Computed values

| Crystal | Space group | System | Theory | Volume per atom [Å^3/atom] |
|---|---|---|---|---|
| platinum(II,IV) oxide | Pm-3n | -1% axial strain in the [001] direction | SG4 | 12 |
| Sr3Mg2P4 | C2/m | +2% (100) biaxial strain | DFT-r2SCAN | 25 |
| SnPb4Se5 | R-3m | - | DFT-HSE06 | 29 |
| ScHf2TiC4 | P2/m | - | BEEF-vdW | 12 |